First-principles data

Formula  Space group  Case  Method  Remark  Substitution energy [eV]
SrMgSc2Au4  R-3m, no. 166  W-on-Sc substitution, 1 out of 8  r2SCAN  -  3.96
V5BGe3  P6_3/mcm, no. 193  Ti-on-vanadium substitution (8-fold site), 1 out of 20  PBEsol  -  -0.39
chalcopyrite ZnGeAs2  I-42d, no. 122  Bi-on-As substitution, 1 out of 16  TM  doubtful: it includes the strain energy of another functional's geometry  1.03
Ru2Si  Pnma, no. 62  Li-on-Si substitution, 1 out of 8  optB88-vdW  doubtful: it includes the strain energy of another functional's geometry  2.00